TaFe4Zn in F-43m by HISS → calculated band gap E_g 0.00 eV
NaTlRuF6 in F-43m by r²SCAN → calculated band gap E_g 0.00 eV
tetragonal Pb2RuTaO6 in P4/mmm by MS2 → calculated band gap E_g 0.00 eV
monoclinic InBiTe2 in C2/c by HSE → calculated band gap E_g 0.00 eV